optB86b-vdW gives As substituting for Ge (next to 1 Si and 3 Sn) in Si2GeSn (space group P3m1) (1 in 8) (remark: doubtful: it includes the strain energy of another functional's geometry) an energy of substitution of 0.11 eV.
PBEsol predicts that La substituting for Ba (site 3 of 3) in Ba4Nb2O9 (space group P63/m) (1 in 8) (remark: doubtful) has an energy of substitution of -0.58 eV.
PBE gives Ta substituting for Ti (site 3 of 3) in Be4HfTi3Si4 (space group P2/m) (1 in 6) (remark: doubtful: it includes the strain energy of another functional's geometry) an energy of substitution of 0.59 eV.
SevenNet-0 (machine-learned potential) gives As substituting for O (3-fold site) in ZrGeO4 (space group F222) (under +1.5% of biaxial strain in the (110) plane (on the ordered crystal's own axes), 1 in 20) an energy of substitution of 5.42 eV.